DFT results

Calculations on CuPt-ordered GaP0.5As0.5 (+0.75% (0001) biaxial strain) with PET-MAD-S 1.6 (machine-learned potential) yield a volume per atom of 22 Å^3/atom.
With r²SCAN, we obtain for ordered MnSe0.5Te0.5 in #187 a volume per atom of 22 Å^3/atom.
With SevenNet-l3i5 (machine-learned potential), we obtain for Li2TaNbO6 in #146 a volume per atom of 11 Å^3/atom.
With r²SCAN, we obtain for ordered KI0.5Br0.5 in #123 a volume per atom of 40 Å^3/atom.
With GGA-PBEsol, we obtain for Zn2TiSnO6 in #146 a volume per atom of 11 Å^3/atom.
With MACE-MPA-0+D3(BJ) (machine-learned potential), we obtain for Al5P2As2Sb in #160 a volume per atom of 23 Å^3/atom.
Calculations on Li2PbNAs in #123 with RPBE yield a volume per atom of 18 Å^3/atom.
With GGA-PBE, we obtain for V3Cr3Ga2 in #25 a volume per atom of 13 Å^3/atom.
With GGA-PBEsol, we obtain for Ag2CuSn in Pmn21 (-3.6% biaxial strain in the (001) plane) a volume per atom of 17 Å^3/atom.
With GGA-PBEsol, we obtain for GeSiCSn in #160 (uniaxial strain ε = +2% along [0001]) a volume per atom of 19 Å^3/atom.
Calculations on TiTaO4 in #115 with MACE-MPA-0 (machine-learned potential) yield a volume per atom of 11 Å^3/atom.
With GGA-PBE, we obtain for InGa6Sb7 in #160 (uniaxial strain ε = -1% along [11-20]) a volume per atom of 31 Å^3/atom.